Simulation summary

Compound  Symmetry  Theory  Theoretical smallest direct gap [eV]
Na2YCuI5Br  P1, #1  HSE06  3.998